DFT results

## ScFeSi (100) (space group I4/mmm, no. 139), film thickness 7.7 Å
HISS results
remark: doubtful
vacuum work function: 4.17 eV